First-principles data

Calculations on BaCClNO in P2₁/m with HSE06@PBE yield a calculated lowest direct bandgap of 6.751 eV. As measured, AgMg (Pm-3m) has a formation enthalpy of -37.6 kJ/mol (B2). Calculations on B2 AgMg with PBEsol yield a ΔE_f of -0.25 eV atom⁻¹.